Calculated properties

According to PBEsol on r²SCAN+rVV10 geometries, an isolated slab of 6 cation layers cleaved from bulk α-Al2O3 (corundum, R-3c) along the (11-20) plane (indexed on a 4.8 × 4.8 × 13.0 Å cell, with 1 × (O added as a peroxide) on each face per 36 Å² cell) (remark: not checked against measurements) has a surface energy (mean of both faces, relative to the crystal and free O2 at 0 K) of 2.22 J m⁻², an energy relative to bulk corundum (α phase, R-3c) and isolated O2 at 0 K of 410.3 meV per cation, a peroxide formation energy per added O, referenced to the clean slab and O2 (negative = exothermic) of 0.140 eV and an absolute vacuum-level difference between the two surfaces of 0.00 eV.

According to r²SCAN + spin-orbit coupling + a Boltzmann size-effect model, LiAg2Ge (Fm-3m, #225) (averaged over orientations, single crystal with fully diffuse surfaces) (remark: not checked against measurements; its bulk resistivity comes from a calculation that missed its lab check; the phonons aren't converged) has a thin-film resistivity at 295 K and 5 nm thickness of 24.8 μΩ cm, a thin-film resistivity at 295 K and 10 nm thickness of 19.2 μΩ cm, a thin-film resistivity at 295 K and 20 nm thickness of 16.3 μΩ cm and a thin-film resistivity at 295 K and 50 nm thickness of 14.6 μΩ cm.

According to r²SCAN+rVV10, a C atom (bonded to 3 H and N; one of 9 alike) of intact adsorbed Ta(NMe2)5 on clean (110) surface of molybdenum (coverage 0.89 per nm²) (remark: partly dissociated, with a bond stretched by over 18%; at best metastable, as a reacted form is lower) has a C-H bond length (min) of 1.08 Å, a longest C–H bond length of 1.11 Å, a C–N bond length of 1.46 Å and a perpendicular height above the outermost heavy atom of the adsorbate-free substrate of 2.9 Å.

According to r²SCAN on HSE06 geometries, a vacancy of N next to interstitial H in wurtzite AlN (P63mc) (charge -1, spin 1/2, about C1 symmetry, nucleus: N with 4 Al at 1.85 to 1.94 Å, 4.85 Å from the atom with the most spin) has a quadrupolar coupling constant C_Q for nitrogen-14 of -0.32 MHz and a spin-up minus spin-down electron count in the atom's Voronoi cell of 0.039 electrons.

According to detailed balance with unit sticking on rev-vdW-DF2, AlH2(N(CH3)2) on NiAl(110), mixed Al/Ni termination (remark: this method missed its lab check on binding energies) has a log10(k_d/s⁻¹) for desorption at 200 °C of -6.7, a log10(k_d/s⁻¹) for desorption at 300 °C of -2.4 and a log10(k_d/s⁻¹) for desorption at 400 °C of 0.5.

According to transition-state theory on PBE0-D3(BJ) with Lindemann falloff, the gas-phase reaction Al(MeCp)Cl2 → AlHCl2 + cyclo[C(CH2)CHCHCHCH] (remark: the same calculation in ωB97M-V missed its lab check on main-group rates; the saddle lies below the separated products; a bond opens before this saddle, over an unknown barrier) has a lg(k_upper / s⁻¹) at 300 °C, 100 Pa of N2 of -6.3.

According to rev-vdW-DF2 on r²SCAN+rVV10 geometries, the reaction Si-C + HF → Si-F + H-C of one molecule with one Si-C bond in SiCO glass without hydrogen (carbon content 9 at.%, represented by Si42C10O64) (at one 1.98 Å bond picked for a low product, with the attacked Si bonded to 3 O and 1 C, and the leaving C to 4 Si at angles of 108°, 108° and 120° to the bond) (remark: barely checked against measurements; the glass is a bond-switching model; probably about 0.2 eV too low, to judge by coupled cluster on molecules) has an energy of the activated complex relative to the free gas and the bare glass of 1.59 eV and an activation energy relative to the molecule's lowest-energy state next to the bond of 2.12 eV.

At the ωB97M-V//ωB97X-D3(BJ) level, gaseous SnH2Cl2 (name: dichlorodihydridotin) shows a Cl 3p character of the vertically ionized orbital of 69 %, a H 1s character of the vertically ionized orbital of 27 % and an RMS radius of the orbital vacated by vertical ionization of 2.2 Å.